Computed values

monoclinic HfO2, iron at the hafnium position (FeHf), charge +2, spin 3, about C1 symmetry, nucleus: Hf with 7 O at 2.02 to 2.23 Å, 3.91 Å from the atom with the most spin / DFT-HSE06 (remark: hardly checked against measurements for such a metal; a lower, rearranged state exists; the isotropic part lacks core polarization) / principal ¹⁷⁷Hf hyperfine value (smallest in size): -4.78 MHz / principal ¹⁷⁷Hf hyperfine value (middle in size): -5.05 MHz / principal ¹⁷⁷Hf hyperfine value (largest in size): -5.26 MHz
previously adsorbate-free (10-10) face of AlN loaded with 1.1 HCl per square nanometer, reaction HCl(g) → HCl(surface, split or whole), 0.93 nm² cell / RPBE//r2SCAN+rVV10 (remark: not checked against measurements) / mean reaction energy (from zero up to this coverage): -2.87 eV